OH-terminated amorphous SiO2 (4.1 OH nm⁻²), etch step (*O)3SiF + PF3(g) → (*O)2SiF2 + *OPF2 (PF3 breaking the Si-O back bond), at the Si that starts bonded to F at 1.58, O at 1.60, O at 1.61 and O at 1.63 Å, whose 1.63 Å bond breaks, 1.45 nm² cell by r²SCAN+rVV10 (remark: this method missed its lab check on barriers; one patch of a glass that a learned potential made; one site of one small amorphous model; the reference surface relaxed to a lower form; the surface is metastable, as it has a lower form) => activation energy from the adsorbed state 2.00 eV, relative TS energy (separated reactants = 0) 1.55 eV, backward activation energy E_a,b 2.84 eV, largest energy rise from any state to a later one on the reaction profile (overall barrier) 2.00 eV
reaction ring-C6* → chain-C6* on Ni-terminated δ-Ni2Si(100) (axes b < a < c), chain-C6: a chain of bare carbon atoms, ring-C6: a ring of bare carbon atoms by rev-vdW-DF2 (remark: this method missed its lab check) => E_TS − E_IS, with the adsorbed reactant as initial state 0.31 eV
hydroxylated α-Al2O3(0001), with 15.3 bridging OH per nm², band of the bend of OH bonded to two Al (the higher in wavenumber of 2 such; one mode per cell) at the reacting site before the step O-H* + SiH3(NSi2H6) → O-SiH3* + disilazane, 1.4 nm² cell by GGA-PBEsol (remark: not checked against measurements; rough, from few k-points) => in-plane infrared intensity I_x + I_y per cell 51 km/mol
HfO2(-111) (monoclinic, fluorinated surface, 18.3 F/nm²), reaction Hf* + 4 F* + C2H6(g) → Hf vacancy + HfF3(C2H5)(g) + HF(g) at a top Hf atom (originally bonded to already come out onto the surface, 6.3 Å from its site, and has 6 F), in a rebuilt form of the surface, 1.31 nm² cell by ωB97M-V//r²SCAN+rVV10 (remark: r2SCAN+rVV10 missed its lab check on which materials etch; the surface has many rebuilt forms, and lower ones may exist; the surface is metastable, as it has a lower form) => overall reaction energy, normalised to the number of atoms removed 5.25 eV
wurtzite ZnO (space group No. 186), lithium substitutional on zinc (LiZn), net spin 1 μB at charge 0 and 0 μB at charge -1 by HSE (remark: this level is far from its measurements; such energies were too low in their lab check) => vertical emission energy for recombination of a conduction band electron with the defect in charge state 0 1.44 eV, vertical photoionization energy for hole emission from charge state 0 1.10 eV
4H-SiC(0001) with bilayer-height steps and H termination away from the reaction site, reaction SiF4(g) → SiF3* + F* (dissociative adsorption) at two neighbouring atoms of a step's edge (bare C and bare C), 2.62 nm² cell by transition-state theory on r²SCAN+rVV10 (remark: this method missed its lab check on barriers; a barrierless path may exist; a spin crossing wasn't calculated) => log10 of the rate in s⁻¹ per unoccupied site for gas-phase reactant at 1 Torr crossing the barrier at 1100 °C -1.9, log10 of the rate in s⁻¹ per unoccupied site for gas-phase reactant at 1 Torr crossing the barrier at 1350 °C -1.1, log10 of the rate in s⁻¹ per unoccupied site for gas-phase reactant at 1 Torr crossing the barrier at 1600 °C -0.5
removal of one fluorine atom from an isolated CFBr2 molecule to leave CBr2 by r²SCAN-D4//ωB97X-D3(BJ) (remark: not checked against measurements) => BDE at 0 K 4.41 eV
rhombohedral zinc indium gallium oxide ZnInGaO4 (space group No. 160), magnesium at an interstitial site (Mg(i)), ordered model, charge +2, no free-carrier scattering, 1e20 defects/cm³, averaged over directions by PBEsol (partly with r²SCAN force constants) + T-matrix and Boltzmann transport (remark: the same calculation in r2SCAN missed its lab check on dopants that give free carriers; the defect's scattering is probably a little low; the real, disordered material conducts heat much less well; probably a little high, from the phonon mesh) => relative decrease in lattice thermal conductivity κ_L at 300 K 21 %, defect contribution to the thermal resistivity at 300 K 11 m K/kW
bare TiN(100), MoCl5 adsorbed on a full inhibitor layer of pivalic acid (bound by tBuCOOH → C5H9O2* + ½ H2; 3.9 per nm²), less one molecule per cell,, 1.78 nm² cell, gas at 10 Pa by transition-state theory on optB88-vdW//r²SCAN+rVV10 (remark: not checked against measurements; each molecule is taken to wait as the bound ion; the adsorbed precursor is ionized, so this holds only at about one per cell; with estimated vibrations) => log10 of the equilibrium fractional coverage by the intact molecule at 400 °C, ignoring reactions -2.3
an O vacancy near the interface of amorphous SiO2 on amorphous InGaZnO4 (model 2), 5.2 Å into the amorphous InGaZnO4 from interface 1, at a site bonded to 1 Ga + 1 In + 2 Zn by HSE (remark: one site in one model; one charge is only metastable; the glass itself may hold the carrier; a nearby site is lower; a lower state of another sort isn't counted; not converged with the cell's size; a lower structure may be missing; this method missed its lab check; includes rebonding) => ε_vert(+1→+2) − E_VBM(a-InGaZnO4) 0.66 eV, Franck-Condon shift in the final state of the +1 → +2 charge transition 2.43 eV, configuration-coordinate difference ΔQ between the +2 and +1 charge states 18.7 amu^½ Å
decomposition of surface-bound N2H4 to surface-bound NH2NH and H on Mo(110) with 10.7 coadsorbed F atoms per nm², 1.12 nm² cell by RPBE//rev-vdW-DF2 (remark: the layer has a lower arrangement that the search missed; the layer rearranges into a higher form than its reference, and a lower one may exist; any barrier to entering the layer is left out) => apparent activation barrier, referenced to the gas-phase reactant -0.02 eV
removal of one bromine atom from an isolated AsF2Br molecule to leave AsF2 by PBE0-D3(BJ)//ωB97X-D3(BJ) (remark: not checked against measurements) => BDE at 0 K 2.89 eV